Calculated properties

When ZnTe (space group P6_422, hexagonal) (+2.4% biaxial strain in the (11-20) plane) is calculated with DD-r²SCANH, the calculated band gap is 1.3 eV. Measurements on unstrained ZnTe (cubic, F-43m) find a band gap of 2.2 eV (298 K).
We ran HSEsol on MgCdZnO3 (space group P-3m1, trigonal) and found that its calculated band gap is 2.6 eV.
When Sr2Zn2Sb2O (space group P6_3/mmc, hexagonal) is calculated with HSE12s, the calculated band gap is 1.1 eV.
We ran HISS on Sr2Cd3O5 (space group Immm) (remark: doubtful) and found that its calculated band gap is 1.5 eV.
We ran r²SCAN on RuCo2Ni2 (space group R-3m, rhombohedral) (+1.6% biaxial strain in the (0001) plane) and found that its calculated band gap is 0.0 eV.
We ran HSE06 on Ag8CuNi (space group Cmmm) (+3% biaxial strain in the (001) plane, other dimensions held) and found that its calculated band gap is 0.0 eV.
We ran HSE06 on GaAl5Sb6 (space group Pmm2, orthorhombic) and found that its calculated band gap is 1.6 eV.
When ScAu2Zn (space group P4/mmm, tetragonal) is calculated with LDA+SOC, the calculated band gap is 0.0 eV.
When CdPbTeO6 (space group P312, trigonal) is calculated with GGA-PBEsol, the calculated band gap is 0.6 eV.
When NS2O (space group P-1, triclinic) (at 2 GPa) is calculated with r²SCAN, the calculated band gap is 1.9 eV.
When KCaI3 (space group Cmcm, orthorhombic) is calculated with vdW-DF-C09, the calculated band gap is 3.5 eV.
When ZrNbAl6 (space group C2/m, monoclinic) is calculated with HISS, the calculated band gap is 0.0 eV.
We ran WC on body-centered tetragonal ZnO (+2.4% uniaxial strain along [001], other dimensions held) and found that its calculated band gap is 0.7 eV. In experiments on unstrained ZnO (adamantine, P63mc), the band gap is 3.3 eV (300 K).
When MgNa2SiSe4 (space group I-42m) is calculated with HSE06, the calculated band gap is 2.5 eV.
We ran DD-RSH-CAM on K2MgGeS4 (space group I-42m) and found that its calculated band gap is 5.2 eV.
When AgCuMgSnTe4 (space group I-4) (-2% uniaxial strain along [001]) is calculated with r²SCAN+D3(BJ)-ATM, the calculated band gap is 0.4 eV.